Calculated properties

Within optB88-vdW, Mg3O4Zn (space group Pm-3m) (remark: doubtful: it includes the strain energy of another functional's geometry) is found to have a formation energy referenced to the Fm-3m phases of ZnO and MgO of -3.180 meV per atom.
MgZnO2 (space group P4/mmm) was studied in DFT-PBEsol, where its formation energy referenced to the Fm-3m phases of ZnO and MgO equals -7.583 meV per atom, its isotropic shear modulus μ (Hill approximation) equals 105.4 GPa, its polycrystalline Young's modulus (Hill) equals 264.0 GPa, its Hill-averaged Poisson ratio equals 0.252, its longitudinal sound velocity vl (polycrystalline) equals 7.749 km/s and its transverse sound velocity vt of the polycrystalline aggregate equals 4.462 km/s.